DFT results

Within DFT (PBEsol), anatase TiO2 (No. 141) (-1.5% biaxial strain in the (001) plane) is found to have a strain energy per atom of 4.514 meV/atom and a ⟨σ∥⟩ (tension positive) of -4.086 GPa.

Within DFT (PBE), orthorhombic SnZrHf2O8 (No. 38) is found to have a cell volume per atom of 11.5 Å³/atom.